Relaxed structures from a DFT study of Mo substituting for Ni at the Σ9 (221)[1-10] symmetric tilt grain boundary in CsCl-type NiAl

They can include metastable forms and reference structures, such as a clean host or a free molecule. Learned potentials proposed many of the starting structures, and made any amorphous part.

A periodic cell (Al84MoNi83), relaxed in r2SCAN with the first 21 atoms held:
168
Lattice="6.075 6.075 0 -6.075 6.075 0 0 0 27.7289" pbc="T T T"
Al -4.05 4.291 0.31
Al 0 4.291 0.31
Al 4.05 4.291 0.31
Ni 0 2.107 1.282
Ni -4.05 6.519 1.345
Ni 0 6.519 1.345
Ni 4.05 6.519 1.345
Ni -2.025 8.182 1.282
Ni 2.025 8.182 1.282
Ni -2.025 4.365 26.165
Ni 2.025 4.366 26.165
Ni 0 10.44 26.165
Ni -4.05 5.968 26.339
Ni 0 5.968 26.339
Ni 4.05 5.968 26.339
Al -2.025 2.268 27.45
Al 2.025 2.268 27.45
Al 0 8.343 27.45
Al 0 0.327 27.491
Al -2.025 6.402 27.491
Al 2.025 6.402 27.491
Al -2.025 5.59 2.276
Al 2.024 5.59 2.276
Al 0 11.665 2.276
Al -2.028 2.746 2.733
Al 2.026 2.746 2.732
Ni -4.054 4.211 2.729
Ni -0.002 4.211 2.731
Ni 4.049 4.211 2.729
Al -0.001 8.819 2.734
Ni -0.001 1.604 3.649
Ni -2.023 7.674 3.651
Ni 2.02 7.674 3.651
Al -4.051 6.274 3.99
Al -0.001 6.271 3.997
Al 4.05 6.274 3.989
Ni -2.029 4.823 4.52
Ni 2.025 4.823 4.52
Ni -0.002 10.898 4.52
Al -0.001 3.54 5.026
Al -2.024 9.609 5.023
Al 2.022 9.609 5.023
Ni -2.026 2.184 5.412
Ni 2.023 2.184 5.413
Ni -0.001 8.253 5.429
Al -0.001 0.827 5.933
Al -2.027 6.894 5.938
Al 2.025 6.894 5.937
Ni -4.055 5.562 6.384
Ni -0.001 5.562 6.401
Ni 4.053 5.561 6.384
Al -2.028 4.209 6.891
Al 2.024 4.209 6.891
Al -0.002 10.279 6.892
Ni -0.002 2.866 7.382
Ni -2.024 8.925 7.375
Ni 2.019 8.925 7.375
Al -4.052 7.597 7.808
Al -0.002 7.593 7.828
Al 4.048 7.597 7.806
Ni -0.002 0.164 8.321
Ni -2.027 6.241 8.341
Ni 2.024 6.242 8.34
Al -4.051 4.887 8.746
Al 4.046 4.886 8.746
Al -0.002 4.901 8.782
Ni -2.024 3.573 9.267
Ni 2.021 3.573 9.268
Ni -0.002 9.653 9.286
Al -0.002 2.158 9.737
Al -2.027 8.235 9.75
Al 2.021 8.234 9.749
Ni -4.055 6.867 10.111
Ni 4.051 6.867 10.109
Ni -0.003 6.904 10.16
Al -0.003 11.705 10.825
Al -2.019 5.611 10.853
Al 2.014 5.612 10.853
Ni -4.039 4.162 11.041
Ni 4.037 4.163 11.042
Ni -0.001 4.129 11.077
Al -2.04 2.824 11.597
Al 2.037 2.826 11.598
Al -0.002 8.983 11.654
Ni -0.001 1.779 12.246
Ni -1.996 7.815 12.244
Ni 1.991 7.815 12.245
Ni -0.002 6.182 12.448
Ni -4.021 6.252 12.422
Ni 4.017 6.253 12.42
Al -2.056 9.929 13.497
Al 2.057 9.929 13.492
Al -0.004 11.971 13.533
Al -0.003 3.832 13.57
Al -2.013 5.782 13.613
Al 2.01 5.781 13.613
Al -0.004 7.824 14.126
Al -4.028 7.917 14.15
Al 4.024 7.916 14.151
Ni -4.037 5.689 15.108
Ni 4.033 5.688 15.112
Ni -2.056 3.995 15.164
Ni 2.049 3.995 15.164
Ni -0.003 5.629 15.216
Mo 0.003 10.127 15.224
Al -0.002 0.496 16.161
Al -2.036 6.553 16.159
Al 2.031 6.553 16.159
Al -0.002 3.345 16.607
Ni -4.086 7.927 16.61
Ni 4.084 7.927 16.609
Ni -0.001 7.98 16.607
Al -2.121 9.36 16.772
Al 2.117 9.358 16.778
Ni -1.989 4.497 17.573
Ni 1.985 4.498 17.574
Ni -0.004 10.466 17.655
Al -4.072 5.857 17.877
Al -0.003 5.89 17.898
Al 4.065 5.858 17.878
Ni -0.002 1.249 18.422
Ni -2.043 7.281 18.427
Ni 2.036 7.28 18.427
Al -2.028 2.532 18.917
Al 2.023 2.533 18.917
Al -0.003 8.546 18.965
Ni -0.002 3.9 19.336
Ni -2.022 9.958 19.348
Ni 2.018 9.958 19.348
Al -2.035 5.247 19.86
Al 2.029 5.247 19.86
Al -0.003 11.338 19.879
Ni -4.061 6.59 20.295
Ni -0.002 6.562 20.33
Ni 4.056 6.59 20.295
Al -0.003 1.876 20.798
Al -2.032 7.938 20.806
Al 2.027 7.937 20.806
Ni -2.03 3.224 21.276
Ni 2.025 3.224 21.276
Ni -0.002 9.293 21.296
Al -4.053 4.564 21.736
Al -0.003 4.552 21.739
Al 4.047 4.564 21.736
Ni -2.027 5.921 22.254
Ni 2.019 5.921 22.256
Ni -0.004 12.007 22.258
Al -4.05 7.274 22.673
Al -0.003 7.268 22.686
Al 4.045 7.274 22.673
Ni -0.003 2.513 23.186
Ni -2.025 8.589 23.189
Ni 2.02 8.589 23.189
Al -2.029 3.931 23.657
Al 2.025 3.931 23.657
Al -0.002 10.011 23.659
Ni -4.05 5.288 24.041
Ni -0.002 5.273 24.048
Ni 4.046 5.289 24.041
Al -0.002 0.483 24.756
Al -2.024 6.557 24.754
Al 2.021 6.557 24.754
Ni -4.051 8.027 24.973
Ni -0.003 8.032 24.977
Ni 4.046 8.027 24.973
Al -0.001 3.251 25.528
Al -2.026 9.333 25.526
Al 2.024 9.332 25.526

A slab (Al84MoNi83), relaxed in r2SCAN with the first 21 atoms held:
168
Lattice="6.075 6.075 0 -6.075 6.075 0 0 0 39.63" pbc="T T F"
Ni -2.024 4.349 16.581
Ni 2.026 4.349 16.581
Ni 0.001 10.424 16.581
Ni -4.049 5.957 16.733
Ni 0.001 5.957 16.733
Ni 4.051 5.957 16.733
Al -2.024 2.251 17.849
Al 2.026 2.251 17.849
Al 0.001 8.326 17.849
Al 0.001 0.313 17.891
Al -2.024 6.388 17.891
Al 2.026 6.388 17.891
Al -4.049 4.27 18.435
Al 0.001 4.27 18.435
Al 4.051 4.27 18.435
Ni 0.001 2.087 19.417
Ni -2.024 8.162 19.417
Ni 2.026 8.162 19.417
Ni -4.049 6.499 19.472
Ni 0.001 6.499 19.472
Ni 4.051 6.499 19.472
Al 0.003 0.61 6.496
Al -2.022 6.685 6.496
Al 2.028 6.685 6.496
Ni -4.047 8.02 7.013
Ni 0.003 8.02 7.013
Ni 4.053 8.02 7.013
Al 0.002 3.304 7.236
Al -2.022 9.379 7.236
Al 2.027 9.379 7.236
Ni -2.022 4.577 7.86
Ni 2.028 4.577 7.86
Ni 0.003 10.652 7.86
Al -4.048 5.935 8.208
Al 0.002 5.935 8.208
Al 4.052 5.935 8.208
Ni 0.002 1.224 8.837
Ni -2.023 7.299 8.837
Ni 2.027 7.299 8.837
Al -2.024 2.574 9.283
Al 2.026 2.574 9.283
Al 0.001 8.649 9.283
Ni 0.002 3.94 9.694
Ni -2.023 10.015 9.694
Ni 2.027 10.015 9.694
Al -2.024 5.277 10.21
Al 2.026 5.277 10.21
Al 0.001 11.351 10.21
Ni -4.049 6.618 10.672
Ni 0.001 6.618 10.672
Ni 4.051 6.618 10.672
Al 0.001 1.906 11.177
Al -2.024 7.981 11.177
Al 2.026 7.981 11.177
Ni -2.024 3.257 11.645
Ni 2.026 3.257 11.645
Ni 0.001 9.332 11.645
Al -4.049 4.59 12.102
Al 0.001 4.59 12.102
Al 4.051 4.59 12.102
Ni -2.025 5.953 12.623
Ni 2.025 5.953 12.623
Ni 0 12.028 12.623
Al -4.05 7.306 13.047
Al 0 7.306 13.047
Al 4.05 7.306 13.047
Ni 0 2.539 13.568
Ni -2.025 8.614 13.568
Ni 2.025 8.614 13.568
Al -2.025 3.952 14.038
Al 2.025 3.953 14.038
Al 0 10.027 14.038
Ni -4.051 5.315 14.409
Ni -0.001 5.316 14.409
Ni 4.049 5.316 14.409
Al 0 0.491 15.147
Al -2.025 6.566 15.147
Al 2.025 6.566 15.147
Ni -4.051 8.033 15.359
Ni -0.001 8.033 15.359
Ni 4.049 8.033 15.359
Al 0.001 3.279 15.898
Al -2.024 9.354 15.898
Al 2.026 9.354 15.898
Al -2.024 5.57 20.411
Al 2.026 5.568 20.413
Al 0 11.645 20.411
Al -2.026 2.719 20.874
Al 2.026 2.72 20.874
Ni -4.05 4.189 20.866
Ni -0.001 4.188 20.868
Ni 4.05 4.188 20.867
Al 0.001 8.794 20.874
Ni -0.002 1.576 21.797
Ni 2.025 7.647 21.797
Ni -2.023 7.65 21.797
Al -4.049 6.249 22.132
Al 0.001 6.246 22.138
Al 4.051 6.246 22.137
Ni -2.025 4.798 22.661
Ni 2.026 4.796 22.665
Ni 0.001 10.873 22.661
Al 0 3.51 23.169
Al -2.023 9.585 23.169
Al 2.026 9.584 23.166
Ni -2.026 2.15 23.574
Ni 2.025 2.153 23.575
Ni 0.001 8.225 23.574
Al 0 0.791 24.091
Al -2.023 6.866 24.091
Al 2.026 6.861 24.092
Ni -4.049 5.534 24.529
Ni -0.001 5.53 24.544
Ni 4.053 5.529 24.543
Al -2.026 4.177 25.041
Al 0.002 10.251 25.041
Al 2.025 4.174 25.051
Ni -0.004 2.823 25.526
Ni -2.021 8.899 25.526
Ni 2.026 8.892 25.518
Al -4.05 7.561 25.978
Al 0.002 7.557 25.981
Al 4.048 7.556 25.981
Ni -0.002 0.126 26.497
Ni -2.021 6.201 26.497
Ni 2.026 6.196 26.506
Al -4.05 4.857 26.9
Al 0.001 4.857 26.926
Al 4.049 4.857 26.926
Ni -2.024 3.547 27.426
Ni 2.026 3.547 27.446
Ni 0 9.623 27.427
Al 0.003 2.123 27.892
Al -2.028 8.198 27.892
Al 2.025 8.191 27.889
Ni -4.05 6.818 28.301
Ni 0 6.831 28.317
Ni 4.049 6.83 28.317
Al -2.026 5.58 29.073
Al 2.025 5.574 29.091
Al 0.001 11.655 29.073
Ni -4.048 4.125 29.191
Ni 0.003 4.119 29.233
Ni 4.05 4.12 29.234
Al -2.033 2.808 29.744
Al 0.009 8.883 29.744
Al 2.025 2.769 29.774
Ni -0.028 1.711 30.364
Ni -1.996 7.787 30.364
Ni 2.026 7.789 30.385
Ni -4.049 6.197 30.626
Ni 0.004 6.185 30.64
Ni 4.049 6.185 30.641
Al 2.026 9.887 31.621
Al 0.035 3.773 31.681
Al -2.058 9.848 31.682
Al -2.047 6.007 31.946
Al 0.024 12.082 31.947
Al 2.026 6.002 31.993
Al -0.005 7.898 32.321
Al 4.056 7.898 32.322
Al -4.05 7.84 32.382
Ni -2.013 4.037 33.131
Ni 2.025 3.994 33.123
Ni -0.028 5.575 33.134
Ni 4.081 5.575 33.135
Ni -0.009 10.112 33.132
Mo -4.049 5.452 33.512

A slab (Al84MoNi83), relaxed in r2SCAN with the first 21 atoms held:
168
Lattice="6.075 6.075 0 -6.075 6.075 0 0 0 39.63" pbc="T T F"
Ni -2.024 4.349 16.581
Ni 2.026 4.349 16.581
Ni 0.001 10.424 16.581
Ni -4.049 5.957 16.733
Ni 0.001 5.957 16.733
Ni 4.051 5.957 16.733
Al -2.024 2.251 17.849
Al 2.026 2.251 17.849
Al 0.001 8.326 17.849
Al 0.001 0.313 17.891
Al -2.024 6.388 17.891
Al 2.026 6.388 17.891
Al -4.049 4.27 18.435
Al 0.001 4.27 18.435
Al 4.051 4.27 18.435
Ni 0.001 2.087 19.417
Ni -2.024 8.162 19.417
Ni 2.026 8.162 19.417
Ni -4.049 6.499 19.472
Ni 0.001 6.499 19.472
Ni 4.051 6.499 19.472
Al -2.111 6.578 6.427
Al 2.116 6.58 6.428
Al 0.004 0.601 6.49
Mo 0.001 8.047 6.678
Ni -4.063 8.006 7.015
Ni 4.071 8.007 7.015
Al 0.003 3.277 7.25
Al -2.096 9.426 7.253
Al 2.099 9.424 7.254
Ni 0.002 10.675 7.827
Ni -2.005 4.559 7.9
Ni 2.011 4.561 7.899
Al -4.05 5.934 8.239
Al 0.002 5.948 8.189
Al 4.055 5.935 8.24
Ni 0.003 1.192 8.848
Ni -2.029 7.299 8.789
Ni 2.034 7.299 8.789
Al 0.001 8.639 9.211
Al -2.017 2.564 9.293
Al 2.021 2.565 9.292
Ni 0.002 3.946 9.683
Ni -2.026 10.008 9.723
Ni 2.031 10.008 9.724
Al -2.017 5.284 10.221
Al 2.019 5.284 10.221
Al 0.001 11.341 10.21
Ni -4.034 6.614 10.674
Ni 0.001 6.631 10.671
Ni 4.038 6.614 10.676
Al 0.001 1.905 11.175
Al -2.024 7.976 11.163
Al 2.025 7.976 11.163
Ni -2.021 3.259 11.648
Ni 2.022 3.26 11.647
Ni 0.001 9.322 11.606
Al -4.049 4.589 12.11
Al 0 4.593 12.102
Al 4.05 4.589 12.11
Ni -2.026 5.957 12.632
Ni 2.025 5.956 12.631
Ni 0 12.025 12.622
Al -4.052 7.303 13.049
Al 0 7.309 13.042
Al 4.052 7.303 13.05
Ni 0 2.54 13.566
Ni -2.026 8.613 13.563
Ni 2.025 8.613 13.562
Al -2.024 3.952 14.039
Al 2.024 3.952 14.039
Al 0 10.021 14.026
Ni -4.054 5.309 14.416
Ni -0.001 5.322 14.407
Ni 4.053 5.308 14.416
Al 0 0.491 15.144
Al -2.027 6.566 15.148
Al 2.028 6.565 15.148
Ni -4.051 8.032 15.359
Ni -0.001 8.03 15.357
Ni 4.049 8.033 15.36
Al 0.001 3.279 15.897
Al -2.024 9.349 15.899
Al 2.025 9.349 15.899
Al -2.024 5.571 20.412
Al 2.026 5.571 20.412
Al 0.001 11.646 20.412
Al -2.025 2.72 20.874
Al 2.025 2.72 20.874
Ni -4.051 4.189 20.866
Ni -0.001 4.189 20.866
Ni 4.05 4.189 20.867
Al 0 8.795 20.874
Ni 0 1.576 21.796
Ni -2.025 7.651 21.797
Ni 2.025 7.651 21.796
Al -4.05 6.248 22.136
Al 0 6.248 22.136
Al 4.051 6.248 22.136
Ni -2.025 4.798 22.661
Ni 2.025 4.798 22.662
Ni 0 10.873 22.662
Al 0 3.51 23.167
Al -2.025 9.585 23.168
Al 2.025 9.585 23.168
Ni -2.025 2.152 23.574
Ni 2.025 2.152 23.574
Ni 0 8.227 23.573
Al 0 0.79 24.09
Al -2.025 6.865 24.09
Al 2.025 6.865 24.09
Ni -4.05 5.531 24.538
Ni 0 5.531 24.538
Ni 4.05 5.531 24.539
Al -2.025 4.177 25.044
Al 2.025 4.177 25.044
Al 0 10.252 25.044
Ni 0 2.823 25.522
Ni -2.025 8.898 25.523
Ni 2.025 8.898 25.522
Al -4.051 7.559 25.977
Al -0.001 7.559 25.977
Al 4.05 7.559 25.977
Ni 0 0.126 26.499
Ni -2.025 6.201 26.499
Ni 2.025 6.201 26.499
Al -4.051 4.856 26.919
Al -0.001 4.856 26.919
Al 4.049 4.856 26.919
Ni -2.025 3.548 27.432
Ni 2.025 3.548 27.432
Ni 0 9.623 27.432
Al -0.001 2.122 27.889
Al -2.026 8.197 27.889
Al 2.024 8.197 27.889
Ni -4.051 6.828 28.304
Ni -0.001 6.828 28.304
Ni 4.049 6.829 28.305
Al -2.025 5.577 29.067
Al 2.025 5.577 29.067
Al 0 11.652 29.067
Ni -4.049 4.116 29.227
Ni 0.001 4.116 29.227
Ni 4.051 4.116 29.227
Al -2.025 2.798 29.747
Al 2.025 2.798 29.747
Al 0 8.873 29.747
Ni 0 1.708 30.37
Ni -2.025 7.783 30.37
Ni 2.025 7.783 30.37
Ni -4.049 6.185 30.622
Ni 0.001 6.185 30.622
Ni 4.051 6.185 30.622
Al 0.001 3.77 31.682
Al -2.024 9.845 31.682
Al 2.025 9.845 31.682
Al -2.023 5.976 31.941
Al 2.026 5.976 31.942
Al 0.002 12.05 31.942
Al -4.05 7.88 32.3
Al 0 7.88 32.3
Al 4.05 7.88 32.3
Ni -2.025 3.999 33.114
Ni 2.025 3.999 33.114
Ni -4.048 5.573 33.13
Ni 0.002 5.573 33.131
Ni 4.052 5.573 33.13
Ni 0 10.074 33.115

A slab (Al84MoNi83), relaxed in r2SCAN with the first 21 atoms held:
168
Lattice="6.075 6.075 0 -6.075 6.075 0 0 0 39.63" pbc="T T F"
Ni -2.024 4.349 16.581
Ni 2.026 4.349 16.581
Ni 0.001 10.424 16.581
Ni -4.049 5.957 16.733
Ni 0.001 5.957 16.733
Ni 4.051 5.957 16.733
Al -2.024 2.251 17.849
Al 2.026 2.251 17.849
Al 0.001 8.326 17.849
Al 0.001 0.313 17.891
Al -2.024 6.388 17.891
Al 2.026 6.388 17.891
Al -4.049 4.27 18.435
Al 0.001 4.27 18.435
Al 4.051 4.27 18.435
Ni 0.001 2.087 19.417
Ni -2.024 8.162 19.417
Ni 2.026 8.162 19.417
Ni -4.049 6.499 19.472
Ni 0.001 6.499 19.472
Ni 4.051 6.499 19.472
Al 0.002 0.61 6.496
Al -2.023 6.685 6.496
Al 2.027 6.685 6.496
Ni -4.048 8.021 7.013
Ni 0.002 8.02 7.013
Ni 4.052 8.021 7.013
Al 0.001 3.304 7.236
Al -2.024 9.379 7.236
Al 2.026 9.379 7.236
Ni -2.024 4.577 7.86
Ni 2.026 4.577 7.86
Ni 0.001 10.652 7.86
Al -4.049 5.936 8.208
Al 0.001 5.936 8.208
Al 4.051 5.936 8.208
Ni 0.001 1.225 8.837
Ni -2.024 7.3 8.837
Ni 2.026 7.3 8.837
Al -2.025 2.574 9.283
Al 2.025 2.574 9.283
Al 0 8.649 9.283
Ni 0.001 3.94 9.694
Ni -2.024 10.015 9.694
Ni 2.025 10.015 9.694
Al -2.025 5.277 10.21
Al 2.025 5.277 10.21
Al 0 11.352 10.21
Ni -4.05 6.618 10.672
Ni 0 6.618 10.672
Ni 4.05 6.618 10.672
Al 0 1.907 11.177
Al -2.025 7.982 11.177
Al 2.025 7.982 11.177
Ni -2.025 3.257 11.645
Ni 2.025 3.257 11.644
Ni 0 9.332 11.645
Al -4.05 4.591 12.102
Al 0 4.591 12.102
Al 4.05 4.591 12.102
Ni -2.026 5.954 12.623
Ni 2.024 5.954 12.623
Ni -0.001 12.029 12.623
Al -4.05 7.306 13.047
Al 0 7.306 13.047
Al 4.05 7.306 13.047
Ni -0.001 2.539 13.568
Ni -2.026 8.614 13.568
Ni 2.024 8.614 13.568
Al -2.025 3.953 14.038
Al 2.025 3.953 14.038
Al 0 10.028 14.038
Ni -4.051 5.316 14.409
Ni -0.002 5.316 14.409
Ni 4.048 5.316 14.409
Al -0.001 0.491 15.147
Al -2.026 6.566 15.147
Al 2.025 6.566 15.147
Ni -4.051 8.033 15.359
Ni -0.001 8.033 15.359
Ni 4.049 8.033 15.359
Al 0 3.279 15.898
Al -2.025 9.354 15.897
Al 2.025 9.354 15.897
Al -2.025 5.576 20.414
Al 2.026 5.576 20.414
Al 0 11.648 20.414
Al -2.026 2.724 20.87
Al 2.025 2.724 20.871
Ni -4.052 4.191 20.869
Ni -0.001 4.193 20.866
Ni 4.049 4.191 20.869
Al -0.001 8.798 20.874
Ni -0.002 1.582 21.792
Ni -2.026 7.658 21.8
Ni 2.023 7.658 21.8
Al -4.05 6.253 22.135
Al 0 6.253 22.139
Al 4.049 6.253 22.135
Ni -2.026 4.806 22.666
Ni 2.024 4.807 22.667
Ni -0.001 10.884 22.669
Al -0.001 3.519 23.163
Al -2.025 9.592 23.172
Al 2.022 9.592 23.172
Ni -2.027 2.162 23.567
Ni 2.023 2.163 23.567
Ni -0.002 8.232 23.58
Al -0.002 0.801 24.08
Al -2.027 6.872 24.09
Al 2.022 6.872 24.09
Ni -4.058 5.538 24.544
Ni -0.002 5.529 24.545
Ni 4.053 5.538 24.544
Al -2.034 4.182 25.049
Al 2.028 4.181 25.05
Al -0.003 10.259 25.05
Ni -0.004 2.829 25.508
Ni -2.014 8.903 25.531
Ni 2.007 8.903 25.531
Al -4.05 7.573 25.967
Al -0.004 7.558 25.985
Al 4.042 7.573 25.968
Ni -0.004 0.15 26.478
Ni -2.033 6.205 26.492
Ni 2.025 6.205 26.492
Al -4.059 4.865 26.93
Al -0.005 4.854 26.928
Al 4.049 4.865 26.93
Ni -2.037 3.547 27.441
Ni 2.027 3.546 27.441
Ni -0.004 9.627 27.438
Al -0.005 2.169 27.882
Al -2.024 8.2 27.901
Al 2.014 8.2 27.901
Ni -0.006 6.809 28.347
Ni -4.08 6.872 28.285
Ni 4.07 6.872 28.287
Al -2.104 5.565 29.018
Al 2.095 5.565 29.016
Al -0.005 11.66 29.005
Ni -4.078 4.109 29.25
Ni 4.07 4.109 29.25
Ni -0.003 4.2 29.303
Al -2.045 2.805 29.783
Al 2.035 2.804 29.784
Al -0.004 8.916 29.786
Ni -0.006 1.692 30.315
Ni -1.973 7.749 30.4
Ni 1.966 7.747 30.401
Ni -4.03 6.223 30.604
Ni 4.018 6.221 30.606
Mo -0.002 6.191 30.809
Al -2.08 9.88 31.705
Al 2.069 9.878 31.705
Al -0.006 3.623 31.762
Al -0.005 11.963 31.784
Al -2.203 6.185 32.242
Al 2.192 6.193 32.252
Al -4.222 7.876 32.375
Al 4.215 7.876 32.373
Al -0.009 8.068 32.522
Ni -2.019 4.024 33.057
Ni 2.008 4.026 33.053
Ni -0.006 5.61 33.065
Ni -4.203 5.591 33.191
Ni 4.195 5.592 33.192
Ni -0.005 10.203 33.246

A slab (Al84MoNi83), relaxed in r2SCAN with the first 21 atoms held:
168
Lattice="6.075 6.075 0 -6.075 6.075 0 0 0 39.63" pbc="T T F"
Ni -2.024 4.349 16.581
Ni 2.026 4.349 16.581
Ni 0.001 10.424 16.581
Ni -4.049 5.957 16.733
Ni 0.001 5.957 16.733
Ni 4.051 5.957 16.733
Al -2.024 2.251 17.849
Al 2.026 2.251 17.849
Al 0.001 8.326 17.849
Al 0.001 0.313 17.891
Al -2.024 6.388 17.891
Al 2.026 6.388 17.891
Al -4.049 4.27 18.435
Al 0.001 4.27 18.435
Al 4.051 4.27 18.435
Ni 0.001 2.087 19.417
Ni -2.024 8.162 19.417
Ni 2.026 8.162 19.417
Ni -4.049 6.499 19.472
Ni 0.001 6.499 19.472
Ni 4.051 6.499 19.472
Al 2.027 6.608 6.379
Al 0.032 0.615 6.462
Al -2.057 6.69 6.462
Ni -0.037 8.032 6.95
Ni -4.05 8.05 6.988
Ni 4.088 8.033 6.953
Al 0.007 3.302 7.196
Al -2.031 9.378 7.196
Al 2.025 9.455 7.161
Ni 2.026 4.535 7.825
Ni -2.016 4.584 7.819
Ni -0.007 10.659 7.819
Al -4.049 5.948 8.179
Al -0.03 5.911 8.167
Al 4.081 5.911 8.17
Ni 0.004 1.205 8.829
Ni -2.026 7.281 8.83
Mo 2.026 7.337 8.759
Al -1.958 2.611 9.277
Al 2.026 2.561 9.267
Al -0.064 8.686 9.275
Ni 0.004 3.934 9.685
Ni -2.027 10.007 9.685
Ni 2.027 10.05 9.682
Al 2.026 5.24 10.226
Al -2.023 5.268 10.204
Al -0.001 11.342 10.204
Ni -4.05 6.586 10.645
Ni -0.025 6.618 10.676
Ni 4.077 6.617 10.676
Al 0.014 1.902 11.173
Al -2.039 7.976 11.174
Al 2.025 7.997 11.204
Ni 2.026 3.249 11.635
Ni -2.008 3.257 11.663
Ni -0.018 9.33 11.662
Al -4.051 4.592 12.1
Al 0.009 4.588 12.104
Al 4.041 4.589 12.105
Ni -2.003 5.952 12.605
Ni 2.023 5.959 12.644
Ni -0.023 12.028 12.606
Al -4.05 7.299 13.037
Al -0.003 7.303 13.058
Al 4.051 7.303 13.057
Ni 0 2.542 13.566
Ni -2.025 8.618 13.566
Ni 2.025 8.615 13.57
Al 2.025 3.947 14.038
Al -2.026 3.957 14.041
Al 0.001 10.032 14.04
Ni -4.051 5.32 14.399
Ni -0.001 5.307 14.417
Ni 4.049 5.308 14.417
Al 0 0.49 15.144
Al -2.026 6.565 15.144
Al 2.025 6.567 15.151
Ni -4.05 8.026 15.353
Ni -0.002 8.035 15.361
Ni 4.051 8.034 15.361
Al 0.002 3.273 15.901
Al -2.025 9.349 15.901
Al 2.025 9.359 15.897
Al -2.024 5.57 20.412
Al 2.026 5.571 20.412
Al 0.001 11.645 20.412
Al -2.025 2.72 20.874
Al 2.025 2.72 20.875
Ni -4.051 4.189 20.868
Ni 0 4.189 20.867
Ni 4.049 4.189 20.867
Al 0.001 8.795 20.874
Ni -0.001 1.576 21.797
Ni -2.025 7.651 21.796
Ni 2.024 7.65 21.798
Al -4.05 6.248 22.136
Al 0 6.248 22.136
Al 4.05 6.248 22.136
Ni -2.025 4.798 22.662
Ni 2.025 4.799 22.663
Ni 0 10.873 22.662
Al 0 3.51 23.169
Al -2.025 9.585 23.168
Al 2.025 9.585 23.169
Ni -2.026 2.152 23.574
Ni 2.024 2.152 23.574
Ni -0.001 8.227 23.574
Al -0.001 0.79 24.091
Al -2.026 6.865 24.091
Al 2.024 6.865 24.092
Ni -4.051 5.531 24.539
Ni -0.001 5.531 24.539
Ni 4.049 5.531 24.539
Al -2.026 4.178 25.045
Al 2.024 4.178 25.045
Al -0.001 10.253 25.045
Ni -0.002 2.824 25.524
Ni -2.026 8.898 25.523
Ni 2.023 8.898 25.524
Al -4.052 7.56 25.978
Al -0.002 7.559 25.978
Al 4.048 7.559 25.978
Ni -0.001 0.127 26.501
Ni -2.026 6.202 26.5
Ni 2.024 6.202 26.501
Al -4.052 4.856 26.92
Al -0.003 4.857 26.921
Al 4.048 4.856 26.92
Ni -2.027 3.549 27.434
Ni 2.022 3.549 27.433
Ni -0.002 9.624 27.433
Al -0.003 2.123 27.892
Al -2.028 8.198 27.891
Al 2.022 8.198 27.892
Ni -4.052 6.828 28.305
Ni -0.003 6.829 28.306
Ni 4.047 6.828 28.305
Al -2.027 5.579 29.07
Al 2.022 5.579 29.07
Al -0.002 11.654 29.07
Ni -4.051 4.118 29.229
Ni -0.001 4.118 29.229
Ni 4.049 4.118 29.229
Al -2.027 2.797 29.748
Al 2.023 2.798 29.748
Al -0.002 8.874 29.748
Ni -0.002 1.712 30.377
Ni -2.027 7.786 30.375
Ni 2.021 7.786 30.376
Ni -4.051 6.188 30.625
Ni -0.001 6.187 30.625
Ni 4.048 6.188 30.625
Al -0.002 3.775 31.686
Al -2.027 9.849 31.686
Al 2.023 9.85 31.686
Al -2.026 5.979 31.947
Al 2.024 5.978 31.946
Al -0.001 12.052 31.946
Al -4.054 7.884 32.303
Al -0.002 7.884 32.303
Al 4.048 7.884 32.304
Ni -2.027 4.003 33.122
Ni 2.022 4.002 33.122
Ni -4.051 5.576 33.136
Ni -0.001 5.577 33.136
Ni 4.049 5.576 33.135
Ni -0.003 10.077 33.122
